Calculated properties

compound & symmetry & system & theory & remark & CBM effective mass [mₑ] \\
\hline
Ga$_{2}$BP$_{3}$ & #44 & +1.5% (001) biaxial strain & PBEsol & - & 0.33 \\
Cs$_{2}$SnCdI$_{6}$ & #83 & +0.75% (100) biaxial strain & PBE & doubtful & 0.36 \\